First-principles data

r²SCAN gives the (Sc_Hf–V_O) defect complex in HfO2 (space group Pca21, orthorhombic) (lowest-energy structure taken separately for each charge) (remark: not checked against measurements) a relaxation volume (charge -1, Fermi level at the valence band top) of -1.5 Å³, a relaxation volume (charge -1, Fermi level at the conduction band bottom) of -3.3 Å³, a slope of the formation energy with tensile biaxial strain in the (001) plane (charge -1, Fermi level at the valence band top) of 11 meV/% and a slope of the formation energy with tensile strain under uniaxial stress along [100] (charge -1, Fermi level at the valence band top) of 27 meV/%.
DD-r²SCAN predicts that the La_Al defect in alpha-Al2O3 (space group R-3c, rhombohedral) (lowest-energy structure taken separately for each charge) (remark: not checked against measurements) has a relaxation volume (charge +2, Fermi level at the valence band top) of 20.7 Å³ and a relaxation volume (charge +2, Fermi level at the conduction band bottom) of 36.8 Å³.
DD-r²SCAN gives the (Al_Si–B_Si) defect complex in α-quartz SiO2 (space group P3221, trigonal) (lowest-energy structure taken separately for each charge) (remark: not checked against measurements) a relaxation volume (charge -1, Fermi level at the valence band top) of -1.3 Å³ and a relaxation volume (charge -1, Fermi level at the conduction band bottom) of -22.0 Å³.
DD-r²SCAN predicts that Cl on O's site next to Sc on Zr's site in monoclinic ZrO2 (space group P21/c) (in its lowest form at each charge) (remark: not checked against measurements) has a relaxation volume (charge 0) of 3.5 Å³, a slope of the formation energy with tensile biaxial strain in the (001) plane (charge 0) of -195 meV/% and a slope of the formation energy with tensile strain under uniaxial stress along [100] (charge 0) of -10 meV/%.